Compound, Space group, System, Functional, Remark, Result
solid Ga(C7H14NOS)3 (C7H14NOS has SMILES CC(C)N(C(=O)[S-])C(C)C), -, "molecular crystal, space group P-1, 2 formula units per primitive cell, hypothetical packing copied from the In analogue", rev-vdW-DF2, "this method missed its lab check on differences between like compounds; probably too high, as the crystal has no thermal expansion or disorder", entropy of sublimation at 298 K and 1 bar 298 J/(mol K)
the reaction Ni(CH2CHCH2)(Cp)* → Ni(Cp)* + CH2CHCH2* on Al/Ni-terminated NiAl(110) precovered with 12.8 Al per nm², -, 0.94 nm² cell, optB88-vdW//rev-vdW-DF2, "the same calculation in rev-vdW-DF2 missed its lab check on clean surfaces' barriers; the barrier may be far too high, as the path may not begin at the reactant's lowest pose; the surface itself rearranges", energy of the activated complex relative to the reactant in the gas phase -0.58 eV
wurtzite gallium(III) nitride, No. 186, "tin-vacancy pair (SnGa–VGa), charge 0, spin 1, about Cs symmetry, nucleus: N with 2 Ga at 1.88 Å and 1 Sn at 1.98 Å, 3.39 Å from the atom with the most spin", DD-PBE0 on HSE06 geometries, -, isotropic hyperfine parameter A_iso of ¹⁴N 2.79 MHz; ¹⁴N anisotropic hyperfine constant b (A∥ = a + 2b) 0.95 MHz; e²Qq/h (¹⁴N) -2.42 MHz; net spin within the atom's Voronoi cell 0.039 electrons
clean m-ZrO2(-111), -, "N atom (bonded to 2 N, and to Zr of the surface) of intact adsorbed benzotriazole, coverage 0.75 per nm²", HSE06 ΔSCF on r2SCAN+rVV10 geometries, "its lab check passed, but had no case like this; less sure, as electrons probably drifted into a level that the hole pulls down", BE(N 1s) relative to E_vac of the surface prior to adsorption (single-line experimental calibration) 407.04 eV
amorphous phase of In-Ga-Zn-O with 2:1:3 cation stoichiometry, -, "O atom (bonded to 4 Zn; 3.03 Å from the defect) at an O vacancy (charge 0; the missing O was bonded to 2 In and 2 Zn; nearest metals Zn at 1.4 Å, In at 1.8 Å, Zn at 1.9 Å, In at 2.5 Å and In at 3.5 Å)", LAK on r2SCAN geometries, "such values missed their lab check; a learned potential made the glass; the sign means little, as η is near 1", NQCC C_Q for ¹⁷O -1.00 MHz
HF2⁻-induced splitting of the Si–Si linkage in SiH2(OH)-SiH3 (a molecular model of silicon) in water with NH4⁺ present, -, "3 further explicit waters, etchant at 1 mol/L, its parts already together, associative path", PBE0-D3(BJ)/SMD//B3LYP-D4, this method missed its lab check, "Gibbs free energy of the reactant complex relative to the separated reactants at 25 °C 13.7 kJ mol⁻¹; free-energy difference at 25 °C (first intermediate, an adduct, minus separated reactants) 17.5 kJ mol⁻¹; Gibbs free energy of TS2 (Si–F bond formation) relative to the separated reactants at 25 °C 70.8 kJ mol⁻¹; relative Gibbs energy of the adduct INT2 (25 °C, separated reactants as zero) 55.8 kJ mol⁻¹; relative Gibbs energy of transition state 3 (separated reactants = 0), Si–Si bond cleavage, 25 °C 78.1 kJ mol⁻¹; free energy of the third intermediate, with the bond cleaved and a new group attached to the centre, with respect to the isolated reactants at 25 °C 53.4 kJ mol⁻¹"
W(OH)2Cl4 + H2O → W(OH)3Cl3 + HCl (gas-phase protonolysis), -, -, transition-state theory with Eckart tunneling on PBE0-D3(BJ)//ωB97X-D3(BJ), the same calculation in ωB97M-V missed its lab check on rates, "log10 k at 100 °C (high-pressure limit, k in cm³ molecule⁻¹ s⁻¹) -23.5; log10 k at 200 °C (high-pressure limit, k in cm³ molecule⁻¹ s⁻¹) -21.5; log10 k at 300 °C (high-pressure limit, k in cm³ molecule⁻¹ s⁻¹) -20.2; log10 k at 400 °C (high-pressure limit, k in cm³ molecule⁻¹ s⁻¹) -19.2"
aqueous cleavage of the Ti-N bond of Ti(OH)3-NHTi(OH)3 (a cluster model of the oxidised surface of a nitride of Ti) by HF2⁻ with NH4⁺, -, "3 further explicit waters, etchant at 1 mol/L, its parts already together, a path on which the metal first binds the new group", r2SCAN-D4/SMD//B3LYP-D4, "this method missed its lab check; includes the metal's uptake of water; the metal may hold too few waters; forms with a further bridge, which can be much lower, were left out", "Gibbs free energy of the reactant complex relative to the separated reactants at 25 °C -30.7 kJ mol⁻¹; Gibbs energy of activation Δ‡G for TS1 measured from the isolated reactants (formation of the Ti-F bond, 25 °C) -19.5 kJ mol⁻¹; ΔG(INT1) at 25 °C relative to separated reactants (scissile bond intact, incoming non-water ligand coordinated to the metal) -70.1 kJ mol⁻¹; Gibbs free energy of TS2 (Ti–F bond formation) relative to the separated reactants at 25 °C -46.9 kJ mol⁻¹; Gibbs free energy of the second intermediate (bond intact, new non-water ligand on the metal) relative to the separated reactants at 25 °C -86.7 kJ mol⁻¹; relative free energy of the product complex (PC) at 25 °C, with the sum of the isolated reactants set to zero -148.6 kJ mol⁻¹"
InAs(110) surface without adsorbates, -, "reaction H2S(g) → SH* + H* (dissociative adsorption; SH goes to the In atom and H to the As atom) at two bonded surface atoms (bare In and bare As), 1.57 nm² cell", RPBE//r2SCAN+rVV10, not checked against measurements, "pre-reaction adsorption energy, negative when bound -0.25 eV; energy change on going from the separated reactants to the product -0.29 eV"
(2×2)-O_fcc/Ir(111) at θ_O = 0.25, -, "C atom (in C4H11NSi; bonded to 3 H and C; one of 2 alike) of reacted SiH3(NEt2) (split into C4H11NSi (on Ir and O), OH (with O from the slab, with no bond to the surface) and H (on Ir)), coverage 0.98 per nm²", r2SCAN+rVV10, other products may be lower, interatomic distance between bonded C and H atoms 1.09 angstrom; C-C bond distance 1.52 angstrom; z − z(top heavy atom of the adsorbate-free surface) 3.3 angstrom
MgF2 (110) surface, -, "ligand transfer F* + SiCl2(CH3)2 → Cl* + SiFCl(CH3)2, which hands Cl to a top Mg atom (originally bonded to 5 F), 1.58 nm² cell", HSE06-D3(BJ)//r2SCAN+rVV10, not checked against measurements, energy of the most stable bound configuration located relative to reactants at infinite separation -1.55 eV
gaseous ScCl3(PMe3), -, name: trichloro(trimethylphosphine)scandium, PBE0-D3(BJ)//ωB97X-D3(BJ), not checked against measurements, vertical IE 9.78 eV; adiabatic IP 8.71 eV; electron affinity (vertical) 0.15 eV; adiabatic electron affinity 0.74 eV; anion vertical detachment energy 1.31 eV
tetragonal (P42/nmc) HfO2 co-doped with 6.25 at.% La and 6.25 at.% P (cation basis), -, "stress-free, one quasi-random Hf28La2P2O64 cell", HSE06, "not checked against measurements; the tetragonal cell is distorted, and is tetragonal only on average", computed band gap (counting any defect levels) 6.08 eV
aqueous oxidation of the Si-Si bond of SiH(OSiH3)(SiH3)-SiH3 (a cluster model of silicon's native oxide) by peracetic acid with HF, -, "3 further explicit waters, etchant at 1 mol/L, its parts already together, multistep oxidation", PBE0-D3(BJ)/SMD//B3LYP-D4, this method missed its lab check, "Gibbs free energy of the reactant complex relative to the separated reactants at 25 °C 21.2 kJ mol⁻¹; G_rel of the 1st TS (Si–O formation with 3-fold H transfer, 25 °C, separated reactants as reference) 81.5 kJ mol⁻¹; Gibbs free energy of the intermediate (adduct) relative to the separated reactants at 25 °C 73.6 kJ mol⁻¹; free energy of the second transition state (Si–O bond forming, Si–Si and O–O bonds breaking, hydrogen transfer) with respect to the isolated reactants at 25 °C 81.8 kJ mol⁻¹; relative free energy of the product complex (PC) at 25 °C, with the sum of the isolated reactants set to zero -484.9 kJ mol⁻¹"
zinc-blende GaAs, F-43m, "Ta on Ga's site, charge +2, no free-carrier scattering, 1e20 defects/cm³, 300 K, relaxation-time approximation", HSE06 (partly with r2SCAN force constants) + T-matrix and Boltzmann transport, "the same calculation in r2SCAN missed its lab check on dopants that give free carriers; the defect's scattering is probably a little low; from a small supercell, whose images affect the defect strongly", vibrational frequency below which modes carry 50% of the phonon heat flux 1.3 THz; MFP below which phonons contribute 50% of the lattice thermal conductivity 230 nm
"hydroxylated β-Ga2O3(010), with 5.8 terminal OH and 5.8 bridging OH per nm²", -, "surface Ga atom (bonded to 5 O, and to N of the adsorbate; 1.7 Å below the adsorbate-free surface's top heavy atom) beside the adsorbed product of the step O-H* + Zr(NMe2)4 → O-Zr(NMe2)3* + HNMe2, coverage 0.73 per nm²", HSE06 ΔSCF on r2SCAN+rVV10 geometries, "its lab check passed, but had no case like this; its calibration, in a metal, may not carry over; the product may have lower forms", BE(Ga 2p3/2) relative to E_vac of the surface prior to adsorption (single-line experimental calibration) 1122.25 eV